First-principles data

Task: estimate the rev-vdW-DF2//r2SCAN+rVV10 result for the reaction Si-H* + WF6 → Si-WF5* + HF (ligand exchange on a hydrogen-ended surface) on H:Si0.5Ge0.5(100)-2×1 (two H per dimer, one on each atom) (1.22 nm² cell) (remark: not checked against measurements; a higher saddle may lie on the way; one random arrangement of the alloy).
Answer: Ea (relative to the adsorbed state) 1.74 eV, apparent activation energy (TS relative to the separated reactants) 1.45 eV, reverse activation barrier measured from the adsorbed final state 0.57 eV and overall reaction barrier, maximum energy rise from any state to a subsequent state, including product desorption 1.74 eV

Task: estimate the r2SCAN+rVV10 result for RuCp2 adsorbed on fluorinated monoclinic HfO2(001), with 7.6 bridging F per nm² (coverage 0.95 per nm², intact) (remark: one of several forms of this termination; the surface is metastable, as it has a lower form).
Answer: adsorbate net charge from Bader analysis 0.08 e and adsorption-induced vacuum level shift -0.74 eV

Q: What does optB88-vdW//rev-vdW-DF2 give for the reaction MoCp2Cl2* + O* → MoCpCl2* + cyclo[CH(O)CHCHCHCH]* on Mo(110) (remark: the same calculation in rev-vdW-DF2 missed its lab check; the barrier may be far too high, as the path may not begin at the reactant's lowest pose; only an estimate, as no saddle converged; further bonds break past the saddle)?
A: The E_act vs. separately adsorbed reactants is 0.94 eV.

Q: What does transition-state theory on rev-vdW-DF2//r2SCAN+rVV10 (no better than guessing on published processes) give for the initial uptake of tetrakis(dimethylamido)hafnium after the inhibitor bis(dimethylamino)dimethylsilane (100 Pa; a full layer wherever it stays) on pair of bare Pt(111) and, as its reference, amorphous HfO2 with 6.7 OH/nm² (precursor at 10 Pa) (remark: this method missed its lab check on sticking probabilities; first steps on ideal surfaces, not a film's selectivity; one patch of a glass that a learned potential made; the limits are for a further step that takes 1 s or no time; this approach missed its lab check on selectivity; uptake on HfO2 is rough; uptake on Pt(111) may be too high)?
A: The lower bound on the base-10 logarithm of the uptake rate on Pt(111) relative to HfO2 at 150 °C is 7.5, the lower bound on the base-10 logarithm of the uptake rate on Pt(111) relative to HfO2 at 250 °C is 6.3, the lower bound on the base-10 logarithm of the uptake rate on Pt(111) relative to HfO2 at 350 °C is 5.5, the maximum log10 ratio of uptake rates, Pt(111) over HfO2, at 150 °C (upper bound) is 15.1, the maximum log10 ratio of uptake rates, Pt(111) over HfO2, at 250 °C (upper bound) is 12.5 and the maximum log10 ratio of uptake rates, Pt(111) over HfO2, at 350 °C (upper bound) is 10.8.

Task: estimate the transition-state theory on PBE0-D3(BJ) result for the gas-phase reaction Ta(NtBu)(NEt2)3 + H2O → Ta(NtBu)(NEt2)2(OH) + HNEt2 (remark: not checked against measurements; the reactants first form a complex; the barrier from the reactants' complex may be much higher).
Answer: lg(k′/s⁻¹) at 200 °C and 100 Pa coreactant partial pressure, pseudo-first-order 2.1, lg(k′/s⁻¹) at 300 °C and 100 Pa coreactant partial pressure, pseudo-first-order 2.0 and lg(k′/s⁻¹) at 400 °C and 100 Pa coreactant partial pressure, pseudo-first-order 2.0

Task: estimate the r²SCAN result for molecular O2 trapped interstitially in an amorphous In/Ga/Zn oxide, In:Ga:Zn = 4:2:3 (at a site beside a void where it rests at charge 0 as a triplet O2 molecule, with O bonded to no metal, and O bonded to In at 2.59 Å, Fermi level at the conduction band minimum, against O2 gas) (remark: a learned potential made the glass; not checked against measurements, and a related check on crystals missed; without dispersion; one site in one model; includes a lasting rearrangement of the glass).
Answer: formation energy in charge state -1 0.02 eV

Task: estimate the r2SCAN-D4//ωB97X-D3(BJ) result for gaseous BMe3(OH2) (name: aquatrimethylboron) (remark: not checked against measurements; the ion is at best metastable).
Answer: vertical photodetachment energy of the anion (loosely associated fragments) 3.00 eV

Q: What does RPBE//rev-vdW-DF2 give for TiSi2(s) formation via TiCl4(g) + 4 SiH4(g) → TiSi2(s) + 2 SiCl2(g) + 8 H2(g) (remark: this method missed its lab check, putting depositions too far uphill)?
A: The ΔE_rxn (electronic) is 2.94 eV, the Gibbs free energy of reaction at 200 °C and 1 bar partial pressure of each gas is -0.14 eV, the Gibbs free energy of reaction at 300 °C and 1 bar partial pressure of each gas is -0.71 eV and the Gibbs free energy of reaction at 400 °C and 1 bar partial pressure of each gas is -1.30 eV.

Task: estimate the optB88-vdW//r2SCAN+rVV10 result for the reaction BuCCH → C6H10* (in which the surface's Si-N bond parts; BuCCH = 1-hexyne) on amorphous Si3N4 with surface densities of 4.3 NH2 and 4.3 NH per nm² (1.16 nm² cell) (remark: not checked against measurements; its edge-sharing tetrahedra may be unusually reactive; one patch of a glass that a learned potential made; the slab has a lower form).
Answer: energy of the adsorbed products relative to the separated reactants -1.76 eV

Q: What does r2SCAN on r2SCAN+rVV10 geometries give for a C atom (bonded to 4 C) of intact adsorbed tBuCOOH on dehydrated amorphous SiO2 with strained, exposed Si sites and 1.4 free OH/nm² (coverage 0.69 per nm²) (remark: one small patch, and a learned potential made the glass; the surface is metastable, as it has a lower form; at best metastable, as a reacted form is lower)?
A: The ground-state partial charge on C from Bader analysis is 0.14 e, the final-state partial charge on C from Bader analysis, including the charge of the core hole is -1.02 e and the core-hole-induced increase in the adsorbate's Bader electron count (overestimates CT) is 0.09.

Q: What does r2SCAN-D4//ωB97X-D3(BJ) give for gas-phase negative ion formation via e⁻ + CH3CHF → CH3CH⁻ + F (parent molecule: 1-fluoroethyl radical) (remark: not checked against measurements)?
A: The thermochemical threshold at 0 K is 4.92 eV.

Task: estimate the r2SCAN+rVV10 result for wurtzite Al0.75Sc0.25N:Hf with 18.8% cation-site substitution and 6.25% of cation sites vacant for charge compensation (stress-free, one quasi-random Al24Sc12Hf9N48 cell).
Answer: c-axis longitudinal speed of sound under open-circuit conditions 6.66 km/s

Q: What does rev-vdW-DF2 give for the reaction cyclo[C(CH2CH3)CH2CH2CHCH]* → EtCpH* + H* on Ir(211) (EtCpH: 1-ethylcyclopentadiene) (remark: this method missed its lab check)?
A: The transition-state energy relative to the adsorbed reactant is 0.16 eV.

Q: What does rev-vdW-DF2 give for the HCOOH + Cl → HCOO + HCl reaction with all species adsorbed on Rh(111) (remark: this method missed its lab check)?
A: The E_act vs. separately adsorbed reactants is 0.95 eV.

Task: estimate the ωB97M-V//ωB97X-D3(BJ) result for the gas-phase ion-pair formation e⁻ + BH2(iPr) → BH2⁻ + iPr⁺ + e⁻ (remark: not checked against measurements; a ground state's spin is unsure).
Answer: thermochemical threshold at 0 K 11.19 eV

Task: estimate the r²SCAN result for an In atom (bonded to 5 O; 3.78 Å from the defect) at an O vacancy (charge 0; the missing O was bonded to 2 In and 1 Zn; nearest metals Zn at 1.7 Å, In at 1.9 Å, In at 2.1 Å, In at 3.3 Å and Zn at 3.5 Å) in amorphous 2:1:3 indium-gallium-zinc oxide (remark: such values missed their lab check, which had only other elements; a learned potential made the glass; it may ionize in a larger cell).
Answer: ¹¹⁵In C_Q -161 MHz and quadrupolar asymmetry 0.73